Calculations on the reaction C6H11O* + H* → C6H12O at a full inhibitor layer of 3-hexyne (bound by hexyne + H* → C6H11*; 3.0 per nm²) on hydroxylated ZrO$_{2}$($\bar{1}$11) in the monoclinic phase, with 4.5 bridging OH/nm² (1.33 nm² supercell) with r²SCAN+rVV10 (remark: this method missed its lab check on layers' densities and losses) yield a kinetic barrier of 1.27 eV, a reaction energy before product desorption of 1.13 eV, a reaction energy including product desorption of 2.34 eV and a gaseous product desorption energy of 1.21 eV.
With LAK on r²SCAN geometries, we obtain for an In atom (neighbours O at 2.04, 2.08, 2.08 and 2.14 Å; nearest metal In at 3.24 Å; 4.4 Å from the defect) at an O vacancy (charge +1; the missing O was bonded to 1 In, 1 Ga and 2 Zn; nearest metals In at 1.8 Å, Zn at 2.2 Å, Zn at 2.6 Å, Ga at 3.0 Å and Ga at 3.6 Å) in amorphous 3:1:2 indium-gallium-zinc oxide (remark: a learned potential made the glass; this form is never the stable one in HSE06) a N$_{s}$↑ − N$_{s}$↓ in the atom's PAW sphere of 0.002 electrons, a p-orbital spin population in the atom's PAW sphere of 0.001 electrons and a l = 2 spin population in the atom's PAW augmentation sphere of 0.000 electrons.
Calculations on ZrCl4 adsorbed on a full inhibitor layer of butanethiol (bound by BuSH → C4H9* + S* + ½ H2; 2.7 per nm²), less one molecule per cell, on clean (110) facet of W (1.48 nm² supercell) with r²SCAN+rVV10 (remark: not checked against measurements) yield a molecular adsorption energy (negative if bound) of -2.57 eV.
With harmonic transition-state theory on optB88-vdW//rev-vdW-DF2, we obtain for CHCHCC* → CHCHC* + C* on Al-terminated Al$_{3}$Ti(110) (remark: the same calculation in rev-vdW-DF2 missed its lab check on barriers) a log10 k$_{fwd}$ (s⁻¹) at 200 °C of -0.6, a log10 k$_{fwd}$ (s⁻¹) at 300 °C of 1.7, a log10 k$_{fwd}$ (s⁻¹) at 400 °C of 3.4 and a log10 of the reverse reaction rate per site in s⁻¹ at unit coverages and 300 °C of 5.3.